First-principles data

| Compound | Symmetry | Case | Functional | Remark | Result |
|---|---|---|---|---|---|
| rhombohedral As3Ga7N2Sb2 | No. 160 | pressure: 1 GPa | DFT-PBEsol | - | average DOS within approximately ±0.4 eV of the Fermi level 0.160 states/eV per atom |
| RbCaRhF6 | F-43m | - | WC | doubtful | direction-averaged hole mass m_h (harmonic mean) 4.813 mₑ |